Formula; System; Method; Remark; Smallest of the lattice parameters a, b and c [Å]; Second-longest lattice constant [Å]; Maximum cell edge length, max(a, b, c) [Å]; V_cell/Z [Å3]; Maximum displacement d_max from ideal sites [Å]
Mg-substituted anatase TiO2 with 2 Mg on the Ti sublattice and 2 vacancies on the O sublattice per 8 f.u.; lowest-energy configuration found, zero stress, space group P21; r2SCAN+rVV10; "not checked against measurements; the anatase cell is probably only metastable; the anatase cell is partly reconstructed"; 3.439; 3.818; 10.171; 33.37; 1.39